DFT results

| Formula | Space group | Case | Functional | Remark | Result |
|---|---|---|---|---|---|
| B1 YTe | - | after r2SCAN structural relaxation | PBEsol + Boltzmann transport with a constant mean free path | the same calculation in r2SCAN missed its lab check; without dispersion, so weakly bound layers or chains may lie too far apart; the lattice has imaginary phonons at 295 K in one or more functionals | low-field ordinary Hall constant at 295 K (positive if hole-like) -2.91 ×10⁻¹⁰ m³/C |
| a free-standing (001) film of 6 cation layers cut from monoclinic (P21/c) ZrO2 | - | with 1 HCl taken up on each face per 27 Å² cell | HSE06 on r²SCAN+rVV10 geometries | this method missed its lab check; sensitive to the arrangement of H; the k-mesh can miss a band edge | ionization energy (IE) from the bulk VBM to the higher of the two faces' vacuum levels 8.38 eV; bulk-referenced ionization potential on the side with the lower vacuum level 8.34 eV |
| a (001) superlattice of perovskite SrTiO3 and BaTiO3 | - | 1 and 1 cation planes in turn, stress-free, space group Cm, pseudocubic axes a ≤ b | r²SCAN+rVV10 | not checked against measurements; omits the quantum motion that keeps real SrTiO3 non-polar | mean polar displacement Δ_Ti along a 0.076 Å; average b-axis polar displacement of titanium atoms 0.076 Å; mean polar off-centring of titanium along the c axis 0.076 Å |
| a-In–Ga–Zn–O with cation ratio In:Ga:Zn = 1:3:6 | - | Ga atom (bonded to 4 O; 3.14 Å from the defect) at interstitial H (charge +1; as a hydroxyl; nearest metals Ga at 2.4 Å, Zn at 2.4 Å, Ga at 2.6 Å, In at 2.9 Å and Ga at 3.1 Å) | HSE06 on r²SCAN geometries | such values missed their lab check; a learned potential made the glass; the sign means little, as η is near 1 | ⁷¹Ga QCC (C_Q) 26.8 MHz |
| HfNBr₂* → HfNBr* + Br* on Hf/N-terminated HfN(100) | - | - | harmonic transition-state theory on optB88-vdW//rev-vdW-DF2 | the same calculation in rev-vdW-DF2 missed its lab check on barriers; the program warned about an electronic state | 200 °C forward rate constant, log10(k/s⁻¹) 4.3; 300 °C forward rate constant, log10(k/s⁻¹) 5.8; 400 °C forward rate constant, log10(k/s⁻¹) 6.8; log10 of the reverse rate coefficient in s⁻¹ per surface site at 300 °C, for unit coverages of the reacting species 8.1 |
| tetragonal Ru₂Al₃ | I4/mmm | (100) single crystal, transport along [010], fully diffuse surface scattering (p = 0) | r²SCAN + a Boltzmann size-effect model | not checked against measurements; its bulk resistivity comes from a calculation that missed its lab check | electrical resistivity as a 5 nm thin film at 295 K 15.1 μΩ·cm; electrical resistivity as a 10 nm thin film at 295 K 11.0 μΩ·cm; electrical resistivity as a 20 nm thin film at 295 K 8.71 μΩ·cm |
| K at an Ti site in a-Ti₄₂C₁₇N₄₁ | - | averaged over the different sites | PBEsol on r²SCAN geometries | not checked against measurements; a learned potential made the glass; some hops differ from the host atom's; only 2 sites gave a value; sites were chosen for an easy hop of the host's atom | E_bind to an adjacent Ti vacancy (> 0 for attraction) 1.24 eV |
| bixbyite In₂O₃(111) hydroxylated to 3.4 bridging OH groups per nm² | - | gain peak (mostly the umbrella of CH3 bonded to Si; the higher in wavenumber of 2 such) in the infrared difference spectrum (after less before, reacting groups only, field normal to the surface, 20 cm-1 line width) of the step O-H* + SiMe3(NMe2) → O-SiMe3* + HNMe2, 1.8 nm² supercell | r²SCAN+rVV10 | such values missed their lab check in r2SCAN+rVV10; noisy force constants; the product may have lower forms | harmonic frequency ω 1269 1/cm |